Computed values

[optPBE-vdW] Zn-Ga compound Zn2Ga (I4/mmm, no. 139), Cd substituting for Ga (CdGa), 1 in 9 (remark: doubtful: it includes the strain energy of another functional's geometry): substitutional energy = 0.1 eV